C12H8O10P2W2 (P-1) | r²SCAN+rVV10 | average Bader charge of W 1.53 e | average Bader charge of H -0.07 e | average Bader charge of C 0.61 e | average Bader charge of P 1.07 e | average Bader charge of O -1.20 e